First-principles data

[PBEsol] L12 hafnium trialuminide, (221) surface plane: surface energy σ = 1.48 J m-2
[r2SCAN] Mn₂Al₃Si (P4mm): average formation energy E_f for a vacancy set = 1.36 eV
[r2SCAN] Sc₂ZrTlP₂Se₂ (R-3m): volumetric mass density = 5.72 g/cm^3, energy relative to the most stable decomposition products = 20 meV per atom, E_coh = 4.98 eV/atom, density of states at the Fermi level = 0.19 per eV per atom
[r2SCAN+rVV10] SrMnGe (P4/nmm): calculated Eg = 0.00 eV
[r2SCAN] Be3N2 (Ia-3), (111) surface: surface energy σ = 1.37 J m-2
[r2SCAN] Mn₅SiB₂ (I4/mcm): formation energy = -0.35 eV/atom
[r2SCAN] strontium thioaluminate (I422): calculated Eg = 4.34 eV
[a search for hops corrected in HSE06 (with a learned potential, which alone relaxed some or all structures)] magnesium orthovanadate (P4₃32), ion: Cu, by: interstitial, directions: 1: HSE06-calculated migration energy Em of Cu_i along the easiest route = 2.31 eV
[r2SCAN+U] CrIrWO6 (P42nm): formation energy = -1.84 eV/atom
[r2SCAN0] NaCa₆GdF₁₆ (P-6m2): calculated Eg = 9.65 eV
[DD-r2SCANH with spin-orbit coupling] Rb₂MgCdF₆ (P4/mmm): Eg^dir − Eg (DD-r2SCANH) = 0.65 eV
[r2SCAN] Sc₂GeN (P6₃/mmc), (21-30) surface plane: surface energy σ = 1.52 J m-2